First-principles data

crystal, symmetry, theory, result
SrLaPt₂P₂, #164, PET-MAD-S 1.6 (machine-learned potential), K0 79 GPa
OsRuP₄, #10, r2SCAN, density 7.827 g/cm3; mean nearest-neighbour distance 2.274 Å; lattice parameter a 5.104 Å; b 2.923 Å; unit-cell parameter c 5.905 Å; cell angle beta (conventional cell) 90.05 degrees
Zr2PdAl2, P4/mbm, PBEsol, average volume per atom 18.1 Å³/atom
Ca8AgAu3, P422, r2SCAN, average volume per atom 29.8 Å³/atom